DFT results

compound, space group, case, theory, remark, result
anatase TiO₂(001) hydroxylated to 4.7 terminal OH groups/nm², -, "C atom (bonded to 3 H and C) of intact adsorbed BuNH2, surface coverage 0.78 nm⁻²", r²SCAN ΔSCF on r²SCAN+rVV10 geometries, "not checked against measurements; the real surface's full reconstruction is left out; at best metastable, as a reacted form is lower", core-level C 1s binding-energy shift (relative to C bonded to 3 H and C in gaseous BuNH2) -0.32 eV; initial-state part of the C 1s shift (relative to C bonded to 3 H and C in gaseous BuNH2) 0.60 eV; final-state (screening) part of the C 1s shift (relative to C bonded to 3 H and C in gaseous BuNH2) -0.92 eV
bare alpha-Al₂O₃ (0001), -, "C atom (bonded to H, C and 2 Co, and to Al of the surface) of intact adsorbed dicobalt hexacarbonyl tert-butylacetylene, surface coverage 0.73 nm⁻²", r²SCAN ΔSCF on r²SCAN+rVV10 geometries, not checked against measurements; a bond of the surface opens, "core-level C 1s binding-energy shift (relative to C bonded to H, C and 2 Co in gaseous CCTBA) 0.07 eV; initial-state part of the C 1s shift (relative to C bonded to H, C and 2 Co in gaseous CCTBA) 0.84 eV; final-state (screening) part of the C 1s shift (relative to C bonded to H, C and 2 Co in gaseous CCTBA) -0.77 eV"
"bare Si(111), with adatoms and rest atoms (2×2)", -, "C atom (in C2H4O2; bonded to 3 H and C) of reacted acetic acid (inserted into a surface Si-Si bond), coverage 0.65 per nm²", r²SCAN ΔSCF on r²SCAN+rVV10 geometries, not checked against measurements; the real surface's full reconstruction is left out; other products may be lower, C 1s core-level shift (CLS) from the line of C with bonds to 3 H and to C in gas-phase AcOH -2.59 eV; initial-state contribution to the C 1s core-level shift relative to C bonded to 3 H and C in gas-phase AcOH -0.40 eV; C 1s BE shift due to final-state effects (ref. C bound to 3 H and C in AcOH vapour) -2.19 eV
"hydroxylated hexagonal La2O3(0001), with 10.0 OH per nm²", -, "C atom (in C4H10AlO; bonded to 3 H and Al) of the adsorbed product of the step O-H* + AlMe2(OiPr) → O-AlMe(OiPr)* + CH4, coverage 0.83 per nm²", r²SCAN ΔSCF on r²SCAN+rVV10 geometries, "not checked against measurements; one of several forms of this termination; the surface is metastable, as it has a lower form; the product may have lower forms; a little less sure, as it converged slowly", C 1s binding energy shift relative to C bonded to 3 H and Al in gas-phase AlMe2(OiPr) -1.93 eV; final-state contribution to the C 1s core-level binding-energy shift relative to C bonded to 3 H and Al in gas-phase AlMe2(OiPr) -1.00 eV
"SiO₂(101) (α-cristobalite, single SiOH: 4.9 nm⁻²)", -, "C atom (in C4H13N2O3Si; bonded to 3 H and N; one of 3 alike) of the adsorbed product of the step O-SiH(NMe2)2* + O3 → O-SiH(NMe2)(NMeCH2-OOOH)* (earlier: SiH(NMe2)3 binds at O-H and loses NMe2 as HNMe2), surface coverage 0.61 nm⁻²", HSE06 ΔSCF on r²SCAN+rVV10 geometries, not checked against measurements; the product may have lower forms, C 1s core-level shift (CLS) referenced to C with 3 H and one N as bonded neighbors in the free tris(dimethylamino)silane (3DMAS) molecule 0.28 eV
monoclinic zirconia, -, "Ga_{Zr}–C_{O} complex, charge -3, on the O site with 4 Zr at 2.15 to 2.27 Å, atom: C with 1 Ga at 1.95 Å and 3 Zr at 2.18 to 2.21 Å, part of the defect", PBEsol ΔSCF on r²SCAN geometries, "such values missed their lab check; less sure, as charge may have moved towards the hole", ΔEB(C 1s) relative to C_i (q = +4) -10.87 eV
pristine Mo(110), -, "C atom (in C5H5Co; bonded to H, 2 C and Co; one of 5 alike) of the adsorbed product of the step CoCp2 → Co(C5H5)* + C5H5*, surface coverage 0.89 nm⁻²", r²SCAN ΔSCF on r²SCAN+rVV10 geometries, not checked against measurements; the product may have lower forms, "shift in C 1s core ionisation energy (binding energy plus adsorbate-free surface work function) relative to carbon attached to 4 H in CH₄ gas -1.64 eV; C 1s binding-energy shift excluding final-state relaxation, with the pre-adsorption surface work function added (reference: C bonded to 4 H in gas-phase CH₄) 2.12 eV; final-state (FS) term of the C 1s CLS (ref. C bound to 4 H in CH₄ gas, adsorbate-free surface WF added) -3.76 eV"
pristine Cu(111), -, "C atom (bonded to 3 H and O) of intact adsorbed OCH3, surface coverage 1.14 nm⁻²", PBEsol ΔSCF on r²SCAN+rVV10 geometries, not checked against measurements, shift in C 1s core ionisation energy (binding energy plus adsorbate-free surface work function) relative to carbon attached to 4 H in CH₄ gas -0.19 eV
SiO₂ on the {0001} faces of 4H-SiC (structural model 4), -, C atom (bonded to 1 C at 1.52 Å and 3 Si at 1.96 to 2.01 Å; 1.6 Å from the defect's centre; 1.3 Å into the 4H-SiC from the interface at the Si face (0001) of 4H-SiC) at a regular C-C bond with added F (charge +1; 0.2 Å into the 4H-SiC from the interface at the Si face (0001) of 4H-SiC) in a stack, HSE06 ΔSCF, "atoms' shifts narrowly missed their lab check; one small model of the interface; the passivant doesn't stay bonded at the defect; a bond of the stack has broken; the named bond stays whole, and another breaks", C 1s XPS peak shift toward higher binding energy relative to the mean line inside defect-free 4H-SiC 1.77 eV
clean (100) surface of germanium with p(2×2) ordering of buckled dimers, -, "C atom (bonded to 2 H, O and C; one of 4 alike) of intact adsorbed Si(OEt)4, surface coverage 0.78 nm⁻²", PBEsol ΔSCF on r²SCAN+rVV10 geometries, not checked against measurements, "ΔEB(C 1s) relative to gas-phase tetraethyl orthosilicate (C bonded to 2 H, O and C) -0.32 eV"
4H-silicon carbide, P6₃mc, "Hᵢ–Ti_{Si} complex, 4H polytype, charge -1, on the Si site with 4 C at 1.88 to 1.89 Å, atom: C with 3 Si at 1.84 to 1.86 Å and 1 Ti at 2.02 Å, 2.0 Å from the defect", PBEsol ΔSCF on r²SCAN geometries, such values missed their lab check, ΔEB(C 1s) relative to the same site in the perfect lattice -0.99 eV; C 1s core-level binding energy shift relative to the average over C sites in the perfect crystal -1.01 eV
(111) surface of TiN with a full oxygen overlayer where the next nitrogen layer would lie and hydrogen on every third oxygen atom, -, "C atom (in C6H18HfN3; bonded to 3 H and N; one of 6 alike) of the adsorbed product of the step O-H* + Hf(NMe2)4 → O-Hf(NMe2)3* + HNMe2, surface coverage 1.08 nm⁻²", RPBE ΔSCF on r²SCAN+rVV10 geometries, not checked against measurements; an idealized termination; the product may have lower forms; the hole is probably overscreened in this small cell, "core-level C 1s binding-energy shift (relative to C bonded to 3 H and N in gaseous Hf(NMe2)4, a mean over 8 such atoms, after adding the adsorbate-free surface's work function) -1.23 eV"
"fluorinated bixbyite Y2O3(111), with 3.1 bridging F per nm²", -, "C atom (in CHO2; bonded to H and 2 O) of reacted HCOOH (split into CHO2 (on Y) and H (on O)), coverage 0.52 per nm²", PBEsol ΔSCF on r²SCAN+rVV10 geometries, "not checked against measurements; other products may be lower; less sure, as electrons probably drifted into a level that the hole pulls down", C 1s BE relative to that of C coordinated to H and 2 O in HCOOH vapor -2.28 eV
distorted cubic TaN(100) without adsorbates, -, "C atom (bonded to H and 2 C; C-C 1.37 to 1.46 Å) of intact adsorbed Pt(MeCp)Me3, surface coverage 0.65 nm⁻²", r²SCAN ΔSCF on r²SCAN+rVV10 geometries, "not checked against measurements; the thin slab distorts; the surface is metastable, as it has a lower form; partly dissociated, with a bond stretched by over 18%; the slab is probably too thin, so it may be 0.4 eV off", "core-level C 1s binding-energy shift (relative to C bonded to H, 2 C and Pt in gaseous Pt(MeCp)Me3, 1.43, 1.43 and 2.33 Å from its heavy neighbours, after adding the adsorbate-free surface's work function) -2.36 eV; initial-state part of the C 1s shift (relative to C bonded to H, 2 C and Pt in gaseous Pt(MeCp)Me3, 1.43, 1.43 and 2.33 Å from its heavy neighbours, after adding the adsorbate-free surface's work function) -0.51 eV; final-state (screening) part of the C 1s shift (relative to C bonded to H, 2 C and Pt in gaseous Pt(MeCp)Me3, 1.43, 1.43 and 2.33 Å from its heavy neighbours, after adding the adsorbate-free surface's work function) -1.85 eV"
pristine Co(0001), -, "C atom (in C11H10Co2O5; bonded to O and Co, and to 3 Co of the surface; one of 3 alike) of the adsorbed product of the step CCTBA → CO* + C11H10Co2O5* (CCTBA dissociates at its Co-C bond), surface coverage 1.19 nm⁻²", r²SCAN ΔSCF on r²SCAN+rVV10 geometries, not checked against measurements; the product may have lower forms, "core-level C 1s binding-energy shift (relative to C bonded to O and Co in gaseous CCTBA, a mean over 6 such atoms, after adding the adsorbate-free surface's work function) -2.69 eV; initial-state part of the C 1s shift (relative to C bonded to O and Co in gaseous CCTBA, a mean over 6 such atoms, after adding the adsorbate-free surface's work function) 0.25 eV; final-state (screening) part of the C 1s shift (relative to C bonded to O and Co in gaseous CCTBA, a mean over 6 such atoms, after adding the adsorbate-free surface's work function) -2.94 eV"
pristine Rh(111), -, "C atom (bonded to 2 H and 2 C; one of 2 alike) of intact adsorbed Ru(EtCp)2, surface coverage 1.01 nm⁻²", PBEsol ΔSCF on r²SCAN+rVV10 geometries, "not checked against measurements; partly dissociated, with a bond stretched by over 18%", "core-level C 1s binding-energy shift (relative to C bonded to 2 H and 2 C in gaseous Ru(EtCp)2, after adding the adsorbate-free surface's work function) -0.43 eV"